DFT results

We ran LDA on tetragonal Cu2AgMg (#139) (remark: doubtful: it includes the strain energy of another functional's geometry) and found that its formation energy is -0.02 eV per atom. We ran PBEsol on monoclinic MoCu2O5 (#12) (remark: doubtful) and found that its formation energy is -1.27 eV per atom. When monoclinic Pb11SnAgCuNi6 (#6) is calculated with r²SCAN, the formation energy is 0.10 eV per atom. When tetragonal AuCs2Br7 (#139) is calculated with PBEsol, the formation energy is -1.03 eV per atom. When orthorhombic Sn4ZnAlIn4Mg2 (#23) is calculated with r²SCAN, the formation energy is 0.02 eV per atom. When an ultrathin sheet of tetragonal FeCa2O3Br (#129) (1 layer) is calculated with r²SCAN+rVV10 (remark: not the ground state), the formation energy is -2.55 eV per atom. When ScAuZn (P-62m) is calculated with HSE06, the formation energy is -0.66 eV per atom. We ran r²SCAN on triclinic Ga5AlV4 (#1) and found that its formation energy is -0.21 eV per atom.